Calculated properties

| Compound | Symmetry | System | Theory | Remark | E_int of the pair (< 0 for attraction) [eV] |
|---|---|---|---|---|---|
| trigonal SnPd7Te8 | P3m1, #156 | short dopant–dopant distance | rev-vdW-DF2 | doubtful: it includes the strain energy of another functional's geometry | -0.194 |
| trigonal Al21Si2P10As9 | P3, #143 | distant pair | DFT-LDA | doubtful: it includes the strain energy of another functional's geometry | -0.049 |
| triclinic Sc7SnO12 | P1, #1 | short dopant–dopant distance | MACE-MPA-0 (machine-learned potential) | - | 0.518 |
| orthorhombic Nb4AgAu11 | Fmm2, #42 | short dopant–dopant distance | HSE06 hybrid DFT | doubtful: it includes the strain energy of another functional's geometry | 0.034 |
| Sc4In2Al2ON7 | Cm | close pair | HSE06 hybrid DFT | doubtful: it includes the strain energy of another functional's geometry | 0.352 |
| triclinic Pt7SbS8 | P1, #1 | distant pair | N12 | doubtful: it includes the strain energy of another functional's geometry | 0.651 |
| monoclinic Bi6S11I | C2/m, #12 | short dopant–dopant distance | rVV10 | - | -1.319 |
| triclinic Sc13Ag13S2O24 | P-1, #2 | short dopant–dopant distance | r2SCAN meta-GGA | - | -0.203 |
| triclinic Mo4MgAl19 | P1, #1 | short dopant–dopant distance | HSE03 | doubtful: it includes the strain energy of another functional's geometry | 0.200 |
| Zr2Ta2Se7S | P3m1 | far pair | DFT-LDA | doubtful: it includes the strain energy of another functional's geometry | -0.031 |
| orthorhombic Cr2PtRh5 | Fmm2, #42 | short dopant–dopant distance | CHGNet 0.3.0 (machine-learned potential) | - | 0.030 |
| cubic Mg7PdC4 | Fd-3m, #227 | distant pair | DFT (PBEsol) | doubtful | -0.876 |
| triclinic Pt3Cu16Au2Zn3 | P1, #1 | pair arrangement: intermediate | rev-vdW-DF2 | doubtful: it includes the strain energy of another functional's geometry | -0.080 |
| orthorhombic ordered CaLaAg4Si3.5Ge0.5 | Imma, #74 | distant pair | HISS | doubtful: it includes the strain energy of another functional's geometry | -0.003 |
| triclinic ordered Ir3Te7.5Se0.5 | P1, #1 | pair arrangement: intermediate | PET-MAD-S 1.6 (machine-learned potential) | - | -0.264 |
| hexagonal Y4IrSi7 | P-6m2, #187 | pair arrangement: intermediate | OFR2 | doubtful: it includes the strain energy of another functional's geometry | 0.862 |
| LuGaB2O5N | P1 | middle pair | MACE-MPA-0 (machine-learned potential) | - | 0.363 |
| monoclinic Mg2Nb16C9 | C2/m, #12 | short dopant–dopant distance | PET-MAD-S 1.6 (machine-learned potential) | - | 0.132 |
| Co6Al5CdSi3 | C2/m | close pair | OFR2 | doubtful: it includes the strain energy of another functional's geometry | -0.224 |
| InGa7AsP7 | Pm | far pair | SCAN0 | doubtful: it includes the strain energy of another functional's geometry | 0.105 |
| trigonal ZrV7C4S4 | P-3m1, #164 | pair arrangement: intermediate | OFR2 | doubtful: it includes the strain energy of another functional's geometry | 0.319 |
| La6Pd12PtZn4 | Amm2 | middle pair | r²SCAN+rVV10 | doubtful: it includes the strain energy of another functional's geometry | 0.596 |
| triclinic Nb10LiGa7 | P1, #1 | pair arrangement: intermediate | MACE-MPA-0 (machine-learned potential) | doubtful: the cells may differ in a second way, such as a distortion that only some of them made, so their differences needn't come from the stated change | 0.065 |
| monoclinic ordered Ag2Cu2TiSe0.5S3.5 | C2, #5 | short dopant–dopant distance | r²SCAN+D3(BJ)-ATM+SOC | doubtful: it includes the strain energy of another functional's geometry | -0.002 |
| monoclinic Ba3Ti3PO8 | Cm, #8 | short dopant–dopant distance | vdW-DF3-opt2 | doubtful: it includes the strain energy of another functional's geometry | -3.347 |
| triclinic Mg19Sn2In3 | P1, #1 | distant pair | HSE06 hybrid DFT | doubtful: it includes the strain energy of another functional's geometry | -0.126 |
| Sn2Pb19S15Se6 | P1 | close pair | DFT (PBEsol) | doubtful: the reference from which the result counts may be unsound | -0.025 |
| orthorhombic Mg5CrSi6O18 | Ima2, #46 | distant pair | SevenNet-0 (machine-learned potential) | - | 0.334 |
| monoclinic Mg4FePt5Pd4 | Cc, #9 | distant pair | PET-OMat-S (machine-learned potential) | - | 0.135 |
| trigonal Hf3Ti3TeS5Se6 | P31m, #157 | pair arrangement: intermediate | r2SCAN meta-GGA | doubtful: it includes the strain energy of another functional's geometry | -0.499 |
| BaSr5TiO8 | P1 | close pair | rev-vdW-DF2+U | doubtful: it includes the strain energy of another functional's geometry | -0.097 |
| triclinic WTiMo2Se7S | P1, #1 | distant pair | r²SCAN+D3(BJ) | doubtful: the reference from which the result counts may be unsound | 0.112 |